Simulation summary

With PET-MAD-S 1.6 (machine-learned potential), we obtain for SnS (#194) (under an applied pressure of 1.5 GPa) an enthalpy difference with respect to the B1 phase of 70.74 meV atom⁻¹.